{"formula": "Ba4MgAg3", "sg": "Pmm2", "xc": "r²SCAN", "magnetization M [Bohr magnetons per atom]": 0.00}
{"formula": "Nb6RhPd", "sg": "Pm-3", "case": "(210) surface", "xc": "r²SCAN", "surface energy [J/m²]": 2.58}
{"formula": "DyInO3", "sg": "P63cm", "xc": "r²SCAN", "average volume per atom [Å3/atom]": 14.0}
{"formula": "MnAlCl6", "sg": "P1", "xc": "HSE", "computed minimum vertical gap between the valence and conduction bands [eV]": 1.92}
{"formula": "MnCdSb", "sg": "P4/nmm", "xc": "r²SCAN", "magnetization M [Bohr magnetons per atom]": 0.00}
{"formula": "Ag2PdF4", "sg": "I4/mmm", "xc": "r²SCAN", "heat of formation [eV per atom]": -1.25}
{"formula": "Mg5VO6", "sg": "C2/m", "xc": "HSE", "largest atom-resolved magnetic moment [μ_B]": 2.19, "energy gain of the FM state over the most stable alternative spin configuration [meV per magnetic atom]": -149}
{"formula": "CuTi32O4N12", "sg": "R-3m", "case": "without spin polarization", "xc": "r²SCAN", "computed VBM–CBM gap [eV]": 0.00}
{"formula": "BaPd2SnSb", "sg": "P21/m", "xc": "r²SCAN", "heat of formation [eV per atom]": -0.83}
{"formula": "Ag2ZnSiSe4", "sg": "Pmn21", "xc": "HSE", "lowest E_f (antisite pair) [eV]": 0.35}
{"formula": "Ba2NpMoO6", "sg": "I4/m", "case": "double counting: following, kelvin: 600", "xc": "PBEsol+DMFT at 600 K with plain 5f bands", "magnetic-ion character at the poorer band edge in DMFT, set to 0 if gapless or if a wide band determines the gap [%]": 0.00}
{"formula": "high-temperature GeS2", "xc": "an optimally tuned hybrid (PBE-based, with a spin-orbit correction)", "computed lowest direct band gap minus fundamental band gap from the optimally tuned hybrid [eV]": 0.00}